Simulation summary

At the DFT (PBEsol) level, HfZr₂Pt₃Ni₃Zn₃ (Imm2) (remark: doubtful: the cell and its end members may not have kept one structure) shows an excess enthalpy over a mechanical mixture of F4̄3m HfPtNiZn and F4̄3m ZrPtNiZn of -0.035 meV atom⁻¹.
At the DFT (r2SCAN) level, Hf₂ZrPt₃Ni₃Zn₃ (Imm2) (remark: doubtful: the cell and its end members may not have kept one structure) shows an excess enthalpy over a mechanical mixture of F4̄3m HfPtNiZn and F4̄3m ZrPtNiZn of 0.087 meV atom⁻¹.